Computed values

When GaN covered by a-TiO1.22N0.52 is calculated with r²SCAN (remark: a learned potential made the glass), the insulator density is 3.604 g/cm³ and the insulator's optical permittivity is 6.176. When the 193Ir Mössbauer spectrum of LiTa3Ir4Sb4 in I-42m is calculated with r²SCAN, the quadrupole splitting (Ir) is -0.59 mm/s, the field gradient Vzz (Ir) is -3.45 ×10²¹ V/m² and the field gradient's asymmetry (Ir) is 0.84.